Computed values

lead tin selenide PbSn<sub>5</sub>Se<sub>6</sub> (C2/m, #12) by SevenNet-l3i5 (machine-learned potential) → ΔH<sub>f</sub> -0.45 eV per atom